First-principles data

hydroxylated (-111) surface of monoclinic HfO2 with 2.3 terminal OH/nm² and 2.3 bridging OH/nm², band of the bend of OH bonded to two Hf (mixed with the bend of CH bonded to two C and Hf; one mode per cell) at the reacting site after the step O-H* + HfCp2Cl2 → O-Hf(C5H5)2Cl* + HCl, computational cell 1.3 nm² in area by rev-vdW-DF2 (remark: not checked against measurements; the product may have lower forms) => infrared band strength per cell for out-of-plane polarisation 1.8 km/mol
bare Mo(110), surface Mo atom (bonded to 10 Mo, and to O of the adsorbate; 0.1 Å above the adsorbate-free surface's top heavy atom; one of 2 alike) beside intact adsorbed BuPO3H2, coverage 0.65 per nm² by PBEsol ΔSCF on r2SCAN+rVV10 geometries (remark: its lab check passed, but had no case like this) => Mo 3d5/2 binding energy (referenced to the Fermi level, calibrated to one measured line) 227.77 eV, ΔBE(Mo 3d5/2) vs. the substrate peak -0.12 eV
amorphous SiO2 on an amorphous InGaZnO4 substrate, O vacancy with added N (charge 0; spin moment 1 μB; 1.3 Å into the amorphous InGaZnO4 from the interface; nearest its centre are N at 0.0 Å, Ga at 1.9 Å and In at 2.2 Å) in a stack by PBEsol on HSE06 geometries (remark: atoms' shifts narrowly missed their lab check; one small model of the interface) => defect-induced O 1s BE shift without final-state effects (one atom 3.0 Å from the defect center, higher signed value of the 2 site types there) 0.22 eV, defect-induced initial-state O 1s binding-energy shift averaged over 2 atoms 3.1 Å from the defect center 0.00 eV, initial-state shift in the 2p binding energy of one zinc atom caused by the defect centered 3.2 Å away 0.06 eV, defect-induced O 1s XPS binding energy shift in the initial-state approximation for the one atom of the lower-valued of 2 types located 3.2 Å from the center of the defect -0.03 eV, defect-induced O 1s BE shift without final-state effects (one atom 3.2 Å from the defect center, higher signed value of the 2 site types there) 0.08 eV, defect-induced initial-state O 1s binding-energy shift averaged over 2 atoms 3.3 Å from the defect center -0.04 eV
clean GaN(10-10) slab, C atom (bonded to H, 2 C and Ru; C-C 1.42 to 1.52 Å, C-Ru 2.23 Å; one of 2 alike) of intact adsorbed RuCp2, 1.01 nm⁻² coverage by PBEsol ΔSCF on r2SCAN+rVV10 geometries (remark: not checked against measurements; partly dissociated, with a bond stretched by over 18%) => core-level C 1s binding-energy shift (relative to C bonded to H, 2 C and Ru in gaseous RuCp2) -1.20 eV
clean NiSi(010) slab (Miller indices referred to the Pnma cell with b shortest), F atom (bonded to S; one of 3 alike) of intact adsorbed SF4, 0.89 nm⁻² coverage by r2SCAN ΔSCF on r2SCAN+rVV10 geometries (remark: its lab check passed, but had no case like this; the thin slab distorts; the surface is metastable, as it has a lower form; at best metastable, as a reacted form is lower) => F 1s binding energy (referenced to the Fermi level, calibrated to one measured line) 685.08 eV
β-Si3N4(0001) with NH2 at 6.0 × 10¹⁴ cm⁻² and NH at 6.0 × 10¹⁴ cm⁻², reaction N-H* + N-Sn(NMe2)3* → (N)2Sn(NMe2)2* + HNMe2 (later ligand exchange; following N-H* + Sn(NMe2)4 → N-Sn(NMe2)3* + HNMe2; the grafted Sn is bonded to one NH of the surface), simulation box cross-sectional area: 1.50 nm2 by transition-state theory on HSE06-D3(BJ)//r2SCAN+rVV10 with a ωB97M-V cluster correction (remark: r2SCAN+rVV10 missed its lab check on barriers; may be largely strain) => common logarithm of the barrier-crossing rate coefficient in s⁻¹ at 100 °C -5.6, common logarithm of the barrier-crossing rate coefficient in s⁻¹ at 200 °C -1.8, common logarithm of the barrier-crossing rate coefficient in s⁻¹ at 300 °C 0.7, common logarithm of the barrier-crossing rate coefficient in s⁻¹ at 400 °C 2.5
Al(N(CH3)2)3 adsorbed on Al-terminated D023-ZrAl3(110) by RPBE//rev-vdW-DF2 (remark: the same calculation in rev-vdW-DF2 missed its lab check on binding energies) => ΔG of adsorption at 200 °C and a pressure of 10 Pa, harmonic adsorbate model 0.41 eV, ΔG of adsorption at 300 °C and a pressure of 10 Pa, harmonic adsorbate model 0.72 eV, ΔG of adsorption at 400 °C and a pressure of 10 Pa, harmonic adsorbate model 1.03 eV
cubic gallium antimonide, Va_Ga defect, overall spin moment 2 μB when the defect charge is -1, 1 μB when it is -2 by hybrid DFT (HSE06) (remark: the spin is unsure) => generalised configuration coordinate offset ΔQ between the -1 and -2 charge states 2.46 amu^½ Å, ΔR_max between charge states -1 and -2 0.08 angstrom
Nb(CH3)3Cl2* dissociation to Nb(CH3)2Cl2* and CH3* on the Si-terminated NbSi2(10-12) surface at a precoverage of 7.8 Cl nm⁻², slab area 1.53 × 10⁻¹⁴ cm² per cell by optB88-vdW//rev-vdW-DF2 (remark: the same calculation in rev-vdW-DF2 missed its lab check on clean surfaces' barriers; the layer has a lower arrangement that the search missed; the surface itself rearranges; any barrier to entering the layer is left out; DFT didn't follow the whole path) => transition-state energy referenced to the vapour-phase reactant 0.07 eV
unmodified RuAl (110) surface, ordered monolayer of the thiol C12H26S (R-SH → RS* + ½ H2, R = dodecyl), areal density 3.99 nm⁻², 1-molecule supercell by r2SCAN+rVV10 on rev-vdW-DF2 geometries (remark: not checked against measurements; r2SCAN+rVV10's magnetism here may be an artefact) => ΔE_rxn per molecule (vs uncoated surface + gas, negative if favourable) -3.27 eV, bare-substrate work function 4.81 eV
amorphous Ga-Zn oxide (Ga:Zn = 2:1), O atom (bonded to 2 Ga and 1 Zn; 3.26 Å from the defect) at an O vacancy (charge 0; the missing O was bonded to 3 Ga; nearest metals Ga at 1.3 Å, Ga at 1.8 Å, Ga at 2.9 Å, Zn at 3.4 Å and Ga at 3.5 Å) by DFT (r2SCAN) (remark: such values missed their lab check; a learned potential made the glass; includes a lasting rearrangement of the glass) => C_Q (e²qQ/h) of ¹⁷O 5.50 MHz, asymmetry parameter of the nuclear quadrupole interaction 0.45
AlCpI2 adsorbed on Al/Cu-terminated η2-CuAl(001) (axes b < c < a) by optB88-vdW//rev-vdW-DF2 (remark: the same calculation in rev-vdW-DF2 missed its lab check on binding energies; an adsorbate's ring lies on the surface, and has nearly left its metal) => ΔG of adsorption at 200 °C and a pressure of 10 Pa, harmonic adsorbate model -1.37 eV, ΔG of adsorption at 300 °C and a pressure of 10 Pa, harmonic adsorbate model -1.06 eV, ΔG of adsorption at 400 °C and a pressure of 10 Pa, harmonic adsorbate model -0.75 eV
(CH3)2NNH2 adsorbed on (111)-oriented iridium after prior adsorption of 1.9 C₅H₅ groups per nm², slab area 1.61 × 10⁻¹⁴ cm² per cell by rev-vdW-DF2 (remark: the layer has a lower arrangement that the search missed) => shortest interfacial N–Ir bond, adsorbate N to surface Ir 2.27 angstrom, C–N bond distance in the adsorbate 1.48 angstrom, d(N–N) in the adsorbate 1.46 angstrom
ZnF2(110), reaction Zn(DME)* + 2 F* → Zn vacancy + ZnF2(DME)(g) (DME = 1,2-dimethoxyethane) at a top Zn atom (originally bonded to 5 F), 1.65 nm² cell by rev-vdW-DF2//r2SCAN+rVV10 (remark: not checked against measurements) => E_des of the etch product 3.85 eV
Hdmap adsorbed on Al-terminated Ni2Al3(10-11), Hdmap: 1-dimethylamino-2-propanol by r2SCAN+rVV10//rev-vdW-DF2 (remark: the same calculation in rev-vdW-DF2 missed its lab check on binding energies) => ΔG of adsorption at 200 °C and a pressure of 10 Pa, harmonic adsorbate model -0.04 eV, ΔG of adsorption at 300 °C and a pressure of 10 Pa, harmonic adsorbate model 0.26 eV, ΔG of adsorption at 400 °C and a pressure of 10 Pa, harmonic adsorbate model 0.54 eV
Pt on Si's site with added H near the interface of SiO2 on Si(001), 3.6 Å into the Si from interface 1 by hybrid DFT (HSE06) (remark: one site in one model; this method missed its lab check) => isotropic part of the 195Pt hyperfine tensor at the atom with the largest spin, charge state 0 -303.8 MHz
the reaction Al(N(CH3)2)3* → Al(N(CH3)2)2* + N(CH3)2* on Al-terminated θ-CuAl2(001) precovered with 6.6 I per nm², 1.83 nm² cell by r2SCAN+rVV10//rev-vdW-DF2 (remark: the same calculation in rev-vdW-DF2 missed its lab check on clean surfaces' barriers; the surface itself rearranges; only an estimate, as no saddle converged; further bonds break past the saddle) => forward activation barrier from the adsorbed reactant 4.61 eV, transition-state energy referenced to the vapour-phase reactant 3.80 eV
oxygen-vacancy–hydrogen complex near the interface of o-Hf0.5Zr0.5O2(100) grown on a-SiO2, depth into orthorhombic Hf0.5Zr0.5O2 from interface 1: 5.9 Å by hybrid DFT (HSE06) (remark: one site in one model; the passivant doesn't stay bonded at the defect; its depth differs with its charge; not checked against measurements) => energy gain on capture of a free H atom (positive if bound) without change of the charge state +2 1.26 eV
(V_N + H) near the interface of GaN(0001) with overlying Al2SiO5, Al2SiO5/GaN interface 1, gallium-polar (0001) orientation of the GaN, 1.5 Å into the GaN by hybrid DFT (HSE06) (remark: one site in one model; the defect moves or rebonds away from this site; includes a wider rearrangement of the stack; the passivant doesn't stay bonded at the defect; its depth differs with its charge; not checked against measurements) => H binding energy (positive if bound) relative to interstitial H 5.1 Å into GaN, Fermi level at the GaN VBM 0.54 eV, H binding energy, interstitial reference 5.1 Å into the GaN (positive = bound), E_F at the GaN midgap 0.54 eV
amorphous In-Ga-Zn oxide (In:Ga:Zn = 3:2:1), O atom (bonded to 2 In and 1 Zn; 3.61 Å from the defect) at interstitial H (charge +1; as a hydroxyl; nearest metals Zn at 2.4 Å, In at 2.5 Å, Zn at 2.5 Å, Ga at 2.6 Å and Zn at 2.7 Å) by HSE06 on r2SCAN geometries (remark: such values missed their lab check; a learned potential made the glass; the sign means little, as η is near 1) => C_Q (e²qQ/h) of ¹⁷O 4.56 MHz
α-cristobalite SiO2(101) surface with 4.9 single silanol groups per nm², band of the O-H stretch of OH bonded to Si (one mode per cell) at the reacting site before the step Zr-O-H* + HfCl4 → Zr-O-HfCl3* + HCl (earlier: ZrCl4 binds at O-H and loses Cl as HCl, then H2O replaces the grafted group's Cl with OH, releasing HCl (three times)), computational cell 1.6 nm² in area by r2SCAN+rVV10 => avg. bond length (stretching bonds) 0.963 angstrom, longitudinal interatomic force constant (Cartesian IFC) of the bond 49.3 eV/Å²
V_Ga near the interface of pseudomorphic In0.5Ga0.5As on InP(001), In0.5Ga0.5As side of interface 1, depth 8.1 Å, 4 As first neighbours by TASK (remark: one site in one model; the defect moves or rebonds away from this site; a broken-symmetry spin state; the same calculation in HSE06 missed its lab check) => Hubbard U of the defect level, U_eff, with q = -1 as the middle charge state -0.06 eV
SiH4 adsorbed on Ru/Si-terminated CsCl-type RuSi(110) precovered with 8.2 Cl per nm², 0.97 nm² cell by rev-vdW-DF2 (remark: the surface itself rearranges; the layer has a lower arrangement that the search missed; the search may have missed a lower arrangement of the layer) => shortest interfacial Si–Ru bond, adsorbate Si to surface Ru 2.50 angstrom, shortest interfacial H–Ru bond, adsorbate H to surface Ru 1.67 angstrom, longest Si-H bond length in the adsorbate 1.75 angstrom
the third transition state in the aqueous cleavage of the Si-Si bond of Si(SiH3)2(OH)-SiH3 (a cluster model of silicon) by OH⁻, 6 further explicit waters, etchant at 1 mol/L, associative path; at this point: H transfer by B3LYP-D4/C-PCM => internuclear distance of the scissile Si–Si bond to the leaving group 3.986 angstrom, absolute value of the imaginary frequency 1033 cm⁻¹